* interstitial-type H defect near the boundary of non-crystalline Hf₀.₅Zr₀.₅O₂ on non-crystalline SiO₂, amorphous Hf₀.₅Zr₀.₅O₂ layer, 0.1 Å away from interface 1, bonded to 1 oxygen when the charge is +1 and to 1 hafnium when it is -1: HSE06 hybrid DFT (remark: one site in one model; a metastable level; includes a wider rearrangement of the stack; not converged with the cell's size; this method missed its lab check; includes rebonding) vertical charge transition level above the VBM of amorphous Hf₀.₅Zr₀.₅O₂ (charge -1 → 0) 0.03 eV, Franck-Condon relaxation energy in charge state 0 after the vertical transition from -1 1.75 eV, mass-weighted structural difference between the equilibrium geometries in charge states 0 and -1 23.6 amu^½ Å